Simulation summary

- SnSiO4 (Imm2): rigid-ion Morse (force field) softest optical mode frequency at q = 0 (negative if unstable) 29.38 1/cm
- titanium zirconium oxide (TiZr2O6) (Immm), at 6 GPa: MACE-MPA-0 (machine-learned potential) softest optical mode frequency at q = 0 (negative if unstable) -115.5 1/cm
- ruthenium nickel germanide (Ru5Ni3Ge4) (Pmm2): SevenNet-l3i5 (machine-learned potential) softest optical mode frequency at q = 0 (negative if unstable) -25.21 1/cm
- aluminum nitride (AlN) (P63/mmc): LDA (remark: doubtful: it relaxed to a cell whose proportions differ from the given one's by over 8%) softest optical mode frequency at q = 0 (negative if unstable) -58.40 1/cm
- ordered EuS0.5Te0.5 (P4/mmm): PET-OMat-S (machine-learned potential) softest optical mode frequency at q = 0 (negative if unstable) 43.00 1/cm
- ordered SnS1.25Se0.75 (P3m1): PET-OMat-S+D3(BJ) (machine-learned potential) softest optical mode frequency at q = 0 (negative if unstable) 16.15 1/cm
- ordered In0.6Al0.4P (R3m): r2SCAN softest optical mode frequency at q = 0 (negative if unstable) 44.17 1/cm
- K4PCl (R-3m): r2SCAN softest optical mode frequency at q = 0 (negative if unstable) 58.77 1/cm